Simulation summary

Na4Sc3PuS8 (R-3m)
functional: DFT (r2SCAN)
average electron effective mass: 4.90 m0

Y2IrPt3Al4 (P-4m2)
functional: DFT (r2SCAN)
L* value: 79
CIE 1976 a* coordinate: 1
b* (CIELAB color): 6
CIELAB chroma C*: 6

GeNb2O6 (C2/c)
functional: DFT (r2SCAN)
mean atoms-in-molecules (AIM) basin volume for Ge: 17.2 Å^3
mean atoms-in-molecules (AIM) basin volume for Nb: 9.2 Å^3
mean atoms-in-molecules (AIM) basin volume for O: 13.1 Å^3

Hf2TiNi4As4 (Pm)
functional: DFT (r2SCAN)
elastic constant C11: 229 GPa
elastic constant C12: 103 GPa
elastic constant C13: 95.0 GPa
elastic constant C22: 235 GPa
elastic constant C23: 109 GPa
elastic constant C33: 277 GPa

TiPd12Al3 (P4/mmm)
functional: DFT (r2SCAN)
average QTAIM charge of Ti: 1.60 e
average QTAIM charge of Pd: -0.56 e
average QTAIM charge of Al: 1.71 e

Ta8Fe (I4/mmm)
functional: DFT (r2SCAN)
E_f: 0.02 eV/atom

Ta3Ru2Pt (Cmmm)
functional: DFT (r2SCAN)
product of resistivity and electron mean free path along the least favourable axis: 19.4 ×10⁻¹⁶ Ω m²

Sc3Ru2IrAl3 (P-62m)
functional: DFT (r2SCAN)
volume per atom: 16.9 Å^3/atom

WBe12 (I4/mmm)
functional: DFT (r2SCAN)
remark: metallic, and in good metals electrons carry most of the heat
Pugh ratio (K/G): 0.88
longitudinal sound velocity v_L: 9.17 km s⁻¹
speed of sound (transverse waves): 6.17 km s⁻¹
average speed of sound: 6.73 km s⁻¹
Debye temperature (Θ_D): 988 K
κ_min: 2.9 W/(m K)

Hf3Nb2Ge3 (P63/mcm)
functional: DFT (r2SCAN)
L* value: 78
CIE 1976 a* coordinate: -2
b* (CIELAB color): 6
CIELAB chroma C*: 6

NaEuB12 (Fm-3m)
functional: DFT (r2SCAN)
5d orbital population per Eu atom (occupied states): 1.3
occupied Eu 5d band centre relative to E_F: -4.73 eV
4f orbital population per Eu atom (occupied states): 6.6
occupied Eu 4f band centre relative to E_F: -0.67 eV
2p orbital population per B atom (occupied states): 2.4
occupied B 2p band centre relative to E_F: -4.06 eV

Lu2MoO6 (I-42m)
functional: r2SCAN shifted to the HSE06 gap
long-wavelength refractive index: 2.05
ion-clamped dielectric constant: 4.19
RI at 589 nm: 2.09
zero-frequency electronic birefringence Δn(0): 0.036
birefringence at a wavelength of 589 nm: 0.040
Abbe number: 32